First-principles data

Calculations on rhombohedral Rb3NaEr2(IO3)F9 (R3m) (gap: G0W0) with the Bethe-Salpeter equation (on r2SCAN's bands) yield a S_1 exciton binding energy (BSE) of 2.643 eV, an energy of the first bright exciton relative to the lowest singlet exciton of 235 meV, an offset above S_1 of the lowest singlet exciton that is not optically dark of 0.000 meV, a total oscillator strength of the first bright excitonic transition of 0.77 per nm³, a lowest bright exciton oscillator strength for optimally polarised light of 1.1 per nm³ and an E(S_1) − E(T_1) of 906.4 meV. With the Bethe-Salpeter equation (on r2SCAN's bands), we obtain for monoclinic NaCaSnBrCl4 (P2_1/c) a S_1 exciton binding energy (BSE) of 0.893 eV, an E(S_1) − E(T_1) of 919.8 meV, a lowest bright exciton oscillator strength for optimally polarised light of 3.7 per nm³, a total oscillator strength of the first bright excitonic transition of 1.24 per nm³, an offset above S_1 of the lowest singlet exciton that is not optically dark of 0.000 meV and an energy of the first bright exciton relative to the lowest singlet exciton of 7 meV. Calculations on triclinic Ba2RuC18H18Cl6 (P-1) with the Bethe-Salpeter equation (on r2SCAN's bands) yield a S_1 exciton binding energy (BSE) of 2.340 eV, an E(S_1) − E(T_1) of 493.7 meV and an offset above S_1 of the lowest singlet exciton that is not optically dark of 1734 meV. Calculations on monoclinic LaCdGaTiO6 (Pc) with the Bethe-Salpeter equation (on r2SCAN's bands) yield a S_1 exciton binding energy (BSE) of 0.831 eV, an energy of the first bright exciton relative to the lowest singlet exciton of 63 meV, an offset above S_1 of the lowest singlet exciton that is not optically dark of 32 meV, a total oscillator strength of the first bright excitonic transition of 0.14 per nm³, a lowest bright exciton oscillator strength for optimally polarised light of 0.4 per nm³ and an E(S_1) − E(T_1) of 154.2 meV. Calculations on monoclinic In4Ge(PF6)4Cl2 (C2) (gap: G0W0) with the Bethe-Salpeter equation (on r2SCAN's bands) yield a S_1 exciton binding energy (BSE) of 2.172 eV, an energy of the first bright exciton relative to the lowest singlet exciton of 550 meV, an offset above S_1 of the lowest singlet exciton that is not optically dark of 0.000 meV, a total oscillator strength of the first bright excitonic transition of 0.14 per nm³, a lowest bright exciton oscillator strength for optimally polarised light of 0.4 per nm³ and an E(S_1) − E(T_1) of 1154.3 meV. With the Bethe-Salpeter equation (on r2SCAN's bands), we obtain for orthorhombic K2(NO3)(N3) (Pca2_1) a S_1 exciton binding energy (BSE) of 2.876 eV, an offset above S_1 of the lowest singlet exciton that is not optically dark of 2448 meV and an E(S_1) − E(T_1) of 409.9 meV. With the Bethe-Salpeter equation (on r2SCAN's bands), we obtain for monoclinic BNH (Cm) a S_1 exciton binding energy (BSE) of 1.076 eV, an energy of the first bright exciton relative to the lowest singlet exciton of 0.000 meV, an offset above S_1 of the lowest singlet exciton that is not optically dark of 0.000 meV, a total oscillator strength of the first bright excitonic transition of 9.53 per nm³, a lowest bright exciton oscillator strength for optimally polarised light of 28.6 per nm³ and an E(S_1) − E(T_1) of 142.0 meV.